Calculated properties

mullite-type Bi$_2$Fe$_4$O$_9$ | r2SCAN meta-GGA | formation energy per atom: -1.55 eV/atom
Fe$_4$B [Pm$\bar{3}$m, no. 221] | r2SCAN meta-GGA | cell volume per atom: 11.6 Å^3/atom
ordered ZnTe$_{0.875}$Se$_{0.125}$ [F$\bar{4}$3m, no. 216] | r²SCAN+rVV10 | density: 5.66 g/cm³ | signed distance to the hull of all other phases (positive above): 11 meV per atom | cohesive energy (E$_{coh}$): 2.65 eV/atom
ordered InSb$_{0.5}$P$_{0.5}$ [I$\bar{4}$2d, no. 122] | HSE06+D3 | theoretical band gap: 0.99 eV
Ca$_2$NbO$_4$ [Pbam, no. 55], (101) slab | r2SCAN meta-GGA | valence band maximum below the vacuum level: 2.19 eV
La$_3$CoZn [P2$_1$/m, no. 11], (10$\bar{2}$) slab | r2SCAN meta-GGA | work function Φ: 2.44 eV
CaCoSi2 [Cmcm] | r2SCAN meta-GGA | density: 3.88 g/cm³ | signed distance to the hull of all other phases (positive above): 68 meV per atom | cohesive energy (E$_{coh}$): 4.51 eV/atom | DOS(E$_F$): 0.53 per eV per atom
Sc$_2$(CN$_2$)$_3$ (scandium carbodiimide) [R$\bar{3}$c, no. 167] | HSE06 hybrid DFT | theoretical band gap: 4.65 eV
NaGe$_2$N$_3$ [Cmc2$_1$, no. 36] | HSE06 hybrid DFT | formation energy per atom: -0.24 eV/atom
VNiAs [Pnma, no. 62] | r2SCAN meta-GGA | cell volume per atom: 13.2 Å^3/atom
PbCa2GeN4 [Pmn21] | HSE06 with spin-orbit coupling | n-side electron DOS mass: 0.27 mₑ | theoretical smallest vertical gap relative to the band gap E$_g$: 0.03 eV
Ca5TaN5 [Pbcm] | HSE06 hybrid DFT | theoretical band gap: 2.51 eV
Sc$_3$CrC$_4$ [Immm, no. 71] | r²SCAN+rVV10 | density: 4.25 g/cm³ | signed distance to the hull of all other phases (positive above): -35 meV per atom | cohesive energy (E$_{coh}$): 6.48 eV/atom | DOS(E$_F$): 0.07 per eV per atom
WCo3 [P-6m2] | Meep, on r²SCAN | contrast of the reticle's dense line/space pattern: 92.8 % | mask's best-focus shift between two pitches: 11.0 nm
Ag$_6$ScF$_{12}$ [R$\bar{3}$, no. 148] | HSE06 hybrid DFT | theoretical lowest direct bandgap: 0.22 eV
Zr$_3$Cu$_2$Zn [Fd$\bar{3}$m, no. 227] | r2SCAN meta-GGA | second-highest principal plasma energy divided by the highest: 1 | solar absorptance α$_s$ (flat surface): 36 % | light transmittance τ$_v$ of a layer of thickness 10 nm under daylight illumination: 22 % | quasi-static Q$_{LSPR}$ (−ε$_1$/ε$_2$) at 555 nm: 0.48 | optical reflectance for 555 nm light: 64 % | polarised reflectance contrast ΔR at 555 nm: 0 points
RbLiCrO$_4$ [P31c, no. 159] | r2SCAN meta-GGA | shear modulus μ: 15 GPa | Young modulus: 39 GPa
CaLaGe$_3$ [Cmcm, no. 63] | r2SCAN meta-GGA | cell volume per atom: 24.4 Å^3/atom
Zn$_2$SnS$_4$ [I$\bar{4}$, no. 82], temperature: 300 | r2SCAN meta-GGA | κ$_L$ along the highest-κ direction at 300 K (r2SCAN, BTE): 9.80 W/(m K) | isotope-pure κ$_{ph}$ at T = 300 K, averaged over directions (BTE, r2SCAN): 10.04 W/(m K) | relative weight of four-phonon processes in the scattering of heat-conducting phonons at 300 K (r2SCAN Boltzmann transport): 7.8 % | Λ at κ$_{cum}$/κ$_L$ = 0.5 (r2SCAN phonon BTE, 300 K): 128.4 nm | lattice thermal conductivity along the a axis at 300 K from the Boltzmann transport equation with r2SCAN: 9.57 W/(m K) | lattice contribution to the thermal conductivity along b at 300 K (Boltzmann transport, r2SCAN meta-GGA): 9.57 W/(m K)
Gd3CuO6 [P-1], temperature: 300 | r²SCAN+U | four-phonon contribution to the total scattering rate of heat-carrying phonons at 300 K (BTE, r2SCAN+U): 11.4 % | MFP above which phonons contribute half of κ$_L$ at 300 K from the Boltzmann transport equation with r²SCAN+U: 21.5 nm | enhancement of lattice thermal conductivity by isotopic purification at 300 K (r2SCAN+U): 0.45 %
Ba3NbAs3O [Pnma] | Boltzmann equation in r²SCAN+rVV10 | wave-like tunneling fraction of the lattice thermal conductivity at 300 K from the Boltzmann transport equation with r2SCAN: 6.58 % | lattice thermal conductivity anisotropy ratio κ$_{max}$/κ$_{min}$ at 300 K (BTE, r2SCAN): 2.06 | lowest directional κ$_L$ at 300 K (r2SCAN, phonon BTE): 1.36 W/(m K) | average relative linewidth ⟨Γ/ω⟩ at 300 K from the r2SCAN phonon Boltzmann equation: 1.34 % | mean κ$_{lat}$ at T = 300 K obtained by solving the phonon Boltzmann equation with r2SCAN force constants: 2.11 W/(m K)
TaBSe [R-3m] | r²SCAN, intrinsic part, bands filled at 300 K | r2SCAN spin Hall conductivity with spin polarization parallel to the spin current: 402 ħ/e S/cm | intrinsic spin Hall conductivity calculated with r²SCAN: -305 ħ/e S/cm
Ho$_2$PtBr$_2$ [R$\bar{3}$m, no. 166] | r2SCAN meta-GGA | spectral bandwidth of optical hyperbolicity: 0.47 eV | chroma: 14 | CIELAB lightness: 52 | a* (+ red, − green): 14 | b* color value (+ yellow, − blue): 0.0 | solar absorptance α$_s$ (flat surface): 66 %
Hf2TiN [P63/mmc] | r2SCAN meta-GGA | density: 10.76 g/cm³ | signed distance to the hull of all other phases (positive above): 146 meV per atom | cohesive energy (E$_{coh}$): 6.49 eV/atom | DOS(E$_F$): 0.83 per eV per atom
half-Heusler MgNiSb | r²SCAN+rVV10, with independent particles | k (film, λ = 193 nm): 2.64 | film RI at 193 nm: 1.47
Sr2Au3As [Fmmm], wavelength: 1550, thickness: 10 | PBEsol, from the optical spectrum | plasma frequency ω$_p$ of the free electrons: 3.13 eV
BaGd2O4 [Pnma] | HSE06 hybrid DFT | theoretical lowest direct bandgap: 4.68 eV
Mg30MnCrO32 [P4/mmm] | r²SCAN+U | formation energy per atom: -2.96 eV/atom
TiVB$_3$ [Cmcm, no. 63], (131) slab | r2SCAN meta-GGA | surface energy: 3.27 J m⁻²
Sr2Au3Bi [P21/m] | r²SCAN+rVV10 | net magnetic moment μ: 0.00 μB/atom
ordered In$_{0.5}$Al$_{0.5}$BO$_3$ [R$\bar{3}$, no. 148] | HSE06 hybrid DFT | formation energy per atom: -2.49 eV/atom
ordered Mg$_{0.5}$Cd$_{0.25}$Zn$_{0.25}$S [Pmn2$_1$, no. 31] | HSE06 hybrid DFT | theoretical band gap: 3.60 eV